1. Pca2₁ HfO2 with 6.25% Cd on cation sites, compensated by vacancies on 3.12% of O sites, no applied stress, random alloy modelled by one Hf30Cd2O62 SQS, single-domain, axis convention: 1 the longest axis, 3 parallel to P on the fluorite-referenced branch: HSE06 (remark: not checked against measurements) elastic constant C11 350 GPa, elastic constant C22 381 GPa, elastic constant C33 388 GPa, elastic constant C23 129 GPa, elastic constant C13 109 GPa, elastic constant C12 136 GPa
2. wurtzite GaN with Dy on 25% of the cation sites, stress-free, one quasi-random Ga36Dy12N48 cell, single domain: r2SCAN (remark: not checked against measurements) elastic constant C11 259 GPa, elastic constant C12 126 GPa, elastic constant C13 113 GPa, elastic constant C33 252 GPa, elastic constant C44 70 GPa
3. Pca2₁ HfO2 with 6.25% Sc on cation sites, compensated by vacancies on 1.56% of O sites, one Hf30Sc2O63 quasi-random supercell as a single-domain (111) film, equibiaxial strain of 0%, Voigt axes set with 1 on the long axis and 3 on the polarization vector counted from the fluorite structure: r2SCAN (remark: not checked against measurements) elastic constant C11 377 GPa, elastic constant C22 403 GPa, elastic constant C33 407 GPa, elastic constant C23 132 GPa, elastic constant C13 110 GPa, elastic constant C12 146 GPa
4. Pca2₁ HfO2 with 6.25% Gd on cation sites, compensated by vacancies on 1.56% of O sites, one Hf30Gd2O63 quasi-random supercell as a single-domain (001) film, equibiaxial strain of +1%, Voigt axes set with 1 on the long axis and 3 on the polarization vector counted from the fluorite structure: PBEsol (remark: not checked against measurements) elastic constant C11 319 GPa, elastic constant C22 366 GPa, elastic constant C33 355 GPa, elastic constant C23 117 GPa, elastic constant C13 99 GPa, elastic constant C12 118 GPa
5. wurtzite GaN doped with 16.7% La on the cation sites, (0001)-oriented film at -1% biaxial strain, single Ga40La8N48 special quasirandom structure, monodomain: PBEsol (remark: not checked against measurements) elastic constant C11 257 GPa, elastic constant C12 131 GPa, elastic constant C13 105 GPa, elastic constant C33 279 GPa, elastic constant C44 60 GPa
6. Pca2₁ ZrO2 with 3.12% Mn on cation sites, compensated by vacancies on 1.56% of O sites, no applied stress, random alloy modelled by one Zr31MnO63 SQS, single-domain, axis convention: 1 the longest axis, 3 parallel to P on the fluorite-referenced branch: r2SCAN+rVV10 (remark: not checked against measurements) elastic constant C11 360 GPa, elastic constant C22 372 GPa, elastic constant C33 370 GPa, elastic constant C23 124 GPa, elastic constant C13 110 GPa, elastic constant C12 141 GPa
7. polar orthorhombic (Pca21) ZrO2 with Be on 9.38% of the cation sites and compensating vacancies on 4.69% of the O sites, stress-free, one quasi-random Zr29Be3O61 cell, single domain, axis 1 the long one and 3 along the polarization as counted from fluorite: HSE06 (remark: not checked against measurements; a more distorted form of the stress-free polar phase is lower) elastic constant C11 326 GPa, elastic constant C22 350 GPa, elastic constant C33 349 GPa, elastic constant C23 115 GPa, elastic constant C13 109 GPa, elastic constant C12 128 GPa
8. wurtzite Al0.83Sc0.17N with Y on 2.08% of the cation sites, stress-free, one quasi-random Al39Sc8YN48 cell, single domain: HSE06 (remark: not checked against measurements) elastic constant C11 343 GPa, elastic constant C12 144 GPa, elastic constant C13 126 GPa, elastic constant C33 277 GPa, elastic constant C44 106 GPa
9. wurtzite Al0.75Sc0.25N with Gd on 12.5% of the cation sites, stress-free, one quasi-random Al30Sc12Gd6N48 cell, single domain: HSE06 (remark: not checked against measurements) elastic constant C11 272 GPa, elastic constant C12 141 GPa, elastic constant C13 125 GPa, elastic constant C33 208 GPa, elastic constant C44 93 GPa
10. Pca2_1 HfO2:V with 12.5% V and 3.12% charge-compensating vacancies, both on the cation sublattice, no applied stress, random alloy modelled by one Hf27V4O64 SQS, single-domain, axis convention: 1 the longest axis, 3 parallel to P on the fluorite-referenced branch: HSE06 (remark: not checked against measurements) elastic constant C11 144 GPa, elastic constant C22 301 GPa, elastic constant C33 290 GPa, elastic constant C23 82 GPa, elastic constant C13 7 GPa, elastic constant C12 49 GPa
11. wurtzite AlN with Ca on 16.7% of the cation sites and Si on 16.7% of the cation sites, stress-free, one quasi-random Al32Ca8Si8N48 cell, single domain: r2SCAN (remark: not checked against measurements) elastic constant C11 312 GPa, elastic constant C12 127 GPa, elastic constant C13 98 GPa, elastic constant C33 289 GPa, elastic constant C44 93 GPa
12. polar orthorhombic (Pca21) ZrO2 with Nb on 6.25% of the cation sites and N on 3.12% of the anion sites, stress-free, one quasi-random Zr30Nb2O62N2 cell, single domain, axis 1 the long one and 3 along the polarization as counted from fluorite: LDA (remark: not checked against measurements) elastic constant C11 399 GPa, elastic constant C22 394 GPa, elastic constant C33 381 GPa, elastic constant C23 135 GPa, elastic constant C13 127 GPa, elastic constant C12 161 GPa